Simulation summary

Task: estimate the r2SCAN result for Sc_In in AgInSe₂ (silver indium selenide) (R3̄m, No. 166) (1 in every 7 substituted).
Answer: DOS within ~0.4 eV of EF 0.209 states/eV per atom

Task: estimate the r2SCAN result for MgBaGe (P4/nmm, No. 129).
Answer: C33 51.98 GPa, C44 20.35 GPa, νH 0.214, polycrystalline P-wave velocity 3.903 km s⁻¹, speed of sound (shear waves, polycrystal) 2.354 km s⁻¹ and Debye temperature derived from elastic moduli 252.9 K

Task: estimate the r2SCAN result for the (112̄0) facet of V₂TiC₂ (R3̄m, No. 166) (7.3 Å slab).
Answer: E_vac − EF 3.6 eV

Task: estimate the LDA result for the (110) facet of PbCO₂Cl (C2/m, No. 12) (16.6 Å slab).
Answer: ionisation energy 6.8 eV

Task: estimate the PET-OMat-S (machine-learned potential) result for BiCa₂Sb (R3m, No. 160).
Answer: bulk modulus B 32 GPa

Task: estimate the PBEsol result for Ga₄In₄Mg (I4/mmm, No. 139).
Answer: mean atomic volume 22 Å^3/atom

Task: estimate the PET-OMAD-S (machine-learned potential) result for ordered BaTe₀.₇₅Se₀.₂₅ (Im3̄m, No. 229).
Answer: GH 17.13 GPa, VRH Young's modulus 44.22 GPa, highest Γ-point phonon frequency of the simulation cell 106.6 cm⁻¹, νH 0.291, polycrystalline P-wave velocity 3.111 km s⁻¹ and speed of sound (shear waves, polycrystal) 1.690 km s⁻¹

Task: estimate the PBEsol result for a film with its surfaces parallel to the (001) planes of Al₂Cr (with a thickness of about 12 Å).
Answer: unit cell dimension a 3.825 Å, b 3.825 Å, mean nearest-neighbour (NN) spacing 2.634 Å and distance between the outermost atomic planes 9.982 Å